DFT results

| crystal | symmetry | theory | remark | alloy formation enthalpy from the P6/mmm parent compounds TiB2 and TiGa2 [meV per atom] |
|---|---|---|---|---|
| hexagonal TiGaB | P-6m2 | RPA@r²SCAN | doubtful: the cell and its end members may not have kept one structure | 393.0 |